compound & space group & system & theory & result \\
\hline
c-Si & - & rhenium on a lattice site (Re$_{\mathrm{Si}}$) & r2SCAN & distance between Re and its nearest neighbor Si in the +1 charge state 2.41 angstrom; off-center displacement of Re (charge state +1) 0.11 angstrom; distance between Re and its nearest neighbor Si in the 0 charge state 2.37 angstrom; off-center displacement of Re (charge state 0) 0.08 angstrom \\
ordered Ge$_{0.25}$Si$_{0.75}$ & P-4m2 & rhenium at the germanium position (Re$_{\mathrm{Ge}}$), alloy with an ordered atomic arrangement & r2SCAN & distance between Re and its nearest neighbor Si in the 0 charge state 2.37 angstrom; off-center displacement of Re (charge state 0) 0.02 angstrom \\